First-principles data

* Si3N4, recoiling N atom, β-Si3N4 structure, on a threefold axis, bonded to 3 Si, 182-atom cell at 0 K, kicked along [-0.96 1 -0.04 0.97], 15° from pointing at a bonded neighbour, on a line that passes 0.5 Å from the Si atom 1.7 Å ahead: r2SCAN molecular dynamics largest single-atom E_kin excluding the struck atom, following a recoil of 11.9 eV 5.2 eV, largest single-atom E_kin excluding the struck atom, following a recoil of 14.3 eV 6.5 eV, largest single-atom E_kin excluding the struck atom, following a recoil of 17.2 eV 8.1 eV, largest single-atom E_kin excluding the struck atom, following a recoil of 20.6 eV 9.8 eV, largest single-atom E_kin excluding the struck atom, following a recoil of 24.8 eV 12.2 eV, largest single-atom E_kin excluding the struck atom, following a recoil of 29.7 eV 14.8 eV
* GaP (F-43m), recoiling P atom, bonded to 4 Ga, 144-atom cell at 0 K, kicked about 3° off [111], 68° from pointing at a bonded neighbour, on a line that passes 2.0 Å from the Ga atom 4.0 Å ahead: r2SCAN molecular dynamics largest single-atom E_kin excluding the struck atom, following a recoil of 6.91 eV 1.7 eV, largest single-atom E_kin excluding the struck atom, following a recoil of 8.29 eV 1.9 eV, largest single-atom E_kin excluding the struck atom, following a recoil of 9.95 eV 2.5 eV, largest single-atom E_kin excluding the struck atom, following a recoil of 10.9 eV 2.5 eV, largest single-atom E_kin excluding the struck atom, following a recoil of 11.9 eV 1.7 eV, largest single-atom E_kin excluding the struck atom, following a recoil of 13.1 eV 1.4 eV
* InGaZnO4, recoiling O atom, layered, Ga/Zn-ordered structure, axes b < a < c, bonded to 2 Ga and 2 Zn, 182-atom cell at 0 K, kicked about 3° off [010], 33° from pointing at a bonded neighbour, on a line that passes 0.2 Å from the O atom 3.3 Å ahead: r2SCAN molecular dynamics largest single-atom E_kin excluding the struck atom, following a recoil of 11.9 eV 1.7 eV, largest single-atom E_kin excluding the struck atom, following a recoil of 14.3 eV 2.0 eV, largest single-atom E_kin excluding the struck atom, following a recoil of 15.7 eV 2.1 eV